Calculated properties

PET-OMat-S (machine-learned potential) predicts that a neutral vacancy on the gallium sublattice (site 1 of 3) in Ga3Al5N7As in Cm, #8 (32-atom cell, μ_i = μ_i(pure element)) has a formation enthalpy of 1.73 eV.

r²SCAN gives a germanium-for-indium substitution in orthorhombic LaInO3 in Pnma, #62 (1/8 substitution) an a-axis length of 5.928 Å, a lattice parameter b of 8.222 Å, a length of lattice vector c of 5.724 Å, a ⟨d⟩ from the doped site to its 6 NNs of 1.984 Å and a change in average atomic volume of -0.902 %.